First-principles data

r²SCAN + Boltzmann transport with a constant mean free path predicts that Chevrel phase Mo6LiS8 (r2SCAN lattice parameters and atomic positions) (remark: not checked against measurements) has a Δρ⊥/ρ0 (orbital, averaged over three axes, Bλ = 100 T·nm) of 2.4 %, a Δρ⊥/ρ0 (orbital, averaged over three axes, Bλ = 1000 T·nm) of 52 %, an ordinary (orbital) longitudinal magnetoresistance averaged over three axes at a field–mean-free-path product of 100 T nm of 1.6 % and an ordinary (orbital) longitudinal magnetoresistance averaged over three axes at a field–mean-free-path product of 1000 T nm of 31 %.

HSE06 + Boltzmann transport with a constant mean free path predicts that β-Pd3Mg (r2SCAN lattice parameters and atomic positions) (remark: not checked against measurements) has a Δρ⊥/ρ0 (orbital, averaged over three axes, Bλ = 100 T·nm) of 2.1 %, a Δρ⊥/ρ0 (orbital, averaged over three axes, Bλ = 1000 T·nm) of 46 %, an ordinary (orbital) longitudinal magnetoresistance averaged over three axes at a field–mean-free-path product of 100 T nm of 0.56 % and an ordinary (orbital) longitudinal magnetoresistance averaged over three axes at a field–mean-free-path product of 1000 T nm of 7.3 %.

r²SCAN with spin–orbit coupling + Boltzmann transport with a constant mean free path predicts that Ni2YB2 (C2/c, monoclinic) (structure optimized with r2SCAN, axes chosen so that a > c > b) (remark: not checked against measurements) has a Δρ⊥/ρ0 (orbital, averaged over three axes, Bλ = 100 T·nm) of 1.3 %, a Δρ⊥/ρ0 (orbital, averaged over three axes, Bλ = 1000 T·nm) of 43 %, an ordinary (orbital) longitudinal magnetoresistance averaged over three axes at a field–mean-free-path product of 100 T nm of 0.60 % and an ordinary (orbital) longitudinal magnetoresistance averaged over three axes at a field–mean-free-path product of 1000 T nm of 17 %.

HSE06 + Boltzmann transport with a constant mean free path gives Au2SrSi2 (I4/mmm, tetragonal) (r2SCAN lattice parameters and atomic positions) (remark: not checked against measurements) a Δρ⊥/ρ0 (orbital, averaged over three axes, Bλ = 100 T·nm) of 0.67 %, a Δρ⊥/ρ0 (orbital, averaged over three axes, Bλ = 1000 T·nm) of 22 %, an ordinary (orbital) longitudinal magnetoresistance averaged over three axes at a field–mean-free-path product of 100 T nm of 0.25 % and an ordinary (orbital) longitudinal magnetoresistance averaged over three axes at a field–mean-free-path product of 1000 T nm of 9.8 %.

r²SCAN with spin–orbit coupling + Boltzmann transport with a constant mean free path gives Pb3Ca (Pm-3m, cubic) (r2SCAN lattice parameters and atomic positions) (remark: not checked against measurements; the lattice has imaginary phonons at 295 K in one or more functionals) a Δρ⊥/ρ0 (orbital, averaged over three axes, Bλ = 100 T·nm) of 3.1 %, a Δρ⊥/ρ0 (orbital, averaged over three axes, Bλ = 1000 T·nm) of 67 %, an ordinary (orbital) longitudinal magnetoresistance averaged over three axes at a field–mean-free-path product of 100 T nm of 0.60 % and an ordinary (orbital) longitudinal magnetoresistance averaged over three axes at a field–mean-free-path product of 1000 T nm of 7.7 %.

HSE06 + Boltzmann transport with a constant mean free path predicts that A15 SnTa3 (r2SCAN lattice parameters and atomic positions) (remark: not checked against measurements) has a Δρ⊥/ρ0 (orbital, averaged over three axes, Bλ = 100 T·nm) of 1.2 %, a Δρ⊥/ρ0 (orbital, averaged over three axes, Bλ = 1000 T·nm) of 40 %, an ordinary (orbital) longitudinal magnetoresistance averaged over three axes at a field–mean-free-path product of 100 T nm of 0.24 % and an ordinary (orbital) longitudinal magnetoresistance averaged over three axes at a field–mean-free-path product of 1000 T nm of 4.9 %.

HSE06 + Boltzmann transport with a constant mean free path gives Sn4IrLi (I4/mcm, tetragonal) (r2SCAN lattice parameters and atomic positions) (remark: not checked against measurements) a Δρ⊥/ρ0 (orbital, averaged over three axes, Bλ = 100 T·nm) of 5.9 %, a Δρ⊥/ρ0 (orbital, averaged over three axes, Bλ = 1000 T·nm) of 180 %, an ordinary (orbital) longitudinal magnetoresistance averaged over three axes at a field–mean-free-path product of 100 T nm of 2.8 % and an ordinary (orbital) longitudinal magnetoresistance averaged over three axes at a field–mean-free-path product of 1000 T nm of 33 %.

LAK + Boltzmann transport with a constant mean free path predicts that AlLu2Si2 (Immm, orthorhombic) (r2SCAN-relaxed structure, a < b < c) (remark: not checked against measurements) has a Δρ⊥/ρ0 (orbital, averaged over three axes, Bλ = 100 T·nm) of 1.4 %, a Δρ⊥/ρ0 (orbital, averaged over three axes, Bλ = 1000 T·nm) of 37 %, an ordinary (orbital) longitudinal magnetoresistance averaged over three axes at a field–mean-free-path product of 100 T nm of 0.61 % and an ordinary (orbital) longitudinal magnetoresistance averaged over three axes at a field–mean-free-path product of 1000 T nm of 13 %.

r²SCAN + Boltzmann transport with a constant mean free path predicts that Co2YSi2 (I4/mmm, tetragonal) (r2SCAN lattice parameters and atomic positions) (remark: not checked against measurements) has a Δρ⊥/ρ0 (orbital, averaged over three axes, Bλ = 100 T·nm) of 0.56 %, a Δρ⊥/ρ0 (orbital, averaged over three axes, Bλ = 1000 T·nm) of 18 %, an ordinary (orbital) longitudinal magnetoresistance averaged over three axes at a field–mean-free-path product of 100 T nm of 0.20 % and an ordinary (orbital) longitudinal magnetoresistance averaged over three axes at a field–mean-free-path product of 1000 T nm of 9.8 %.

PBEsol + Boltzmann transport with a constant mean free path predicts that OsLu3 (Pnma, orthorhombic) (r²SCAN geometry, c < a < b setting) (remark: not checked against measurements) has a Δρ⊥/ρ0 (orbital, averaged over three axes, Bλ = 100 T·nm) of 3.3 %, a Δρ⊥/ρ0 (orbital, averaged over three axes, Bλ = 1000 T·nm) of 86 %, an ordinary (orbital) longitudinal magnetoresistance averaged over three axes at a field–mean-free-path product of 100 T nm of 1.9 % and an ordinary (orbital) longitudinal magnetoresistance averaged over three axes at a field–mean-free-path product of 1000 T nm of 43 %.

LAK + Boltzmann transport with a constant mean free path gives orthorhombic TiNiSi (Pnma) (r2SCAN structure, axes b < a < c) (remark: not checked against measurements) a Δρ⊥/ρ0 (orbital, averaged over three axes, Bλ = 100 T·nm) of 3.7 %, a Δρ⊥/ρ0 (orbital, averaged over three axes, Bλ = 1000 T·nm) of 120 %, an ordinary (orbital) longitudinal magnetoresistance averaged over three axes at a field–mean-free-path product of 100 T nm of 1.3 % and an ordinary (orbital) longitudinal magnetoresistance averaged over three axes at a field–mean-free-path product of 1000 T nm of 17 %.

r²SCAN with spin–orbit coupling + Boltzmann transport with a constant mean free path gives CdCoLa4 (F-43m, cubic) (r2SCAN lattice parameters and atomic positions) (remark: not checked against measurements) a Δρ⊥/ρ0 (orbital, averaged over three axes, Bλ = 100 T·nm) of 3.7 %, a Δρ⊥/ρ0 (orbital, averaged over three axes, Bλ = 1000 T·nm) of 93 %, an ordinary (orbital) longitudinal magnetoresistance averaged over three axes at a field–mean-free-path product of 100 T nm of 1.2 % and an ordinary (orbital) longitudinal magnetoresistance averaged over three axes at a field–mean-free-path product of 1000 T nm of 15 %.

HSE06 + Boltzmann transport with a constant mean free path predicts that Sc2BC2 (I4/mmm, tetragonal) (r2SCAN lattice parameters and atomic positions) (remark: not checked against measurements) has a Δρ⊥/ρ0 (orbital, averaged over three axes, Bλ = 100 T·nm) of 0.34 %, a Δρ⊥/ρ0 (orbital, averaged over three axes, Bλ = 1000 T·nm) of 13 %, an ordinary (orbital) longitudinal magnetoresistance averaged over three axes at a field–mean-free-path product of 100 T nm of 0.17 % and an ordinary (orbital) longitudinal magnetoresistance averaged over three axes at a field–mean-free-path product of 1000 T nm of 8.5 %.

r²SCAN with spin–orbit coupling + Boltzmann transport with a constant mean free path predicts that Th3P4-type La3Te4 (r2SCAN lattice parameters and atomic positions) (remark: not checked against measurements; without dispersion, so weakly bound layers or chains may lie too far apart) has a Δρ⊥/ρ0 (orbital, averaged over three axes, Bλ = 100 T·nm) of 0.71 %, a Δρ⊥/ρ0 (orbital, averaged over three axes, Bλ = 1000 T·nm) of 16 %, an ordinary (orbital) longitudinal magnetoresistance averaged over three axes at a field–mean-free-path product of 100 T nm of 0.41 % and an ordinary (orbital) longitudinal magnetoresistance averaged over three axes at a field–mean-free-path product of 1000 T nm of 6.5 %.

r²SCAN with spin–orbit coupling + Boltzmann transport with a constant mean free path predicts that LuAu3Al7 (R-3c) (r2SCAN structure) (remark: not checked against measurements) has a Δρ⊥/ρ0 (orbital, averaged over three axes, Bλ = 100 T·nm) of 1.9 %, a Δρ⊥/ρ0 (orbital, averaged over three axes, Bλ = 1000 T·nm) of 51 %, an ordinary (orbital) longitudinal magnetoresistance averaged over three axes at a field–mean-free-path product of 100 T nm of 1.2 % and an ordinary (orbital) longitudinal magnetoresistance averaged over three axes at a field–mean-free-path product of 1000 T nm of 28 %.

LAK + Boltzmann transport with a constant mean free path gives SrSn (Cmcm) (r2SCAN structure, axes c < a < b) (remark: not checked against measurements) a Δρ⊥/ρ0 (orbital, averaged over three axes, Bλ = 100 T·nm) of 0.85 %, a Δρ⊥/ρ0 (orbital, averaged over three axes, Bλ = 1000 T·nm) of 45 %, an ordinary (orbital) longitudinal magnetoresistance averaged over three axes at a field–mean-free-path product of 100 T nm of 0.27 % and an ordinary (orbital) longitudinal magnetoresistance averaged over three axes at a field–mean-free-path product of 1000 T nm of 6.9 %.